Calculated properties

Within HSE06, neutral interstitial phosphorus (Pᵢ) in Ga₄Al₄N₇P (Cm) (supercell size: 32 atoms, reference: pure elements) (remark: doubtful: it includes the strain energy of another functional's geometry) is found to have a defect formation enthalpy ΔHf of 5.39 eV.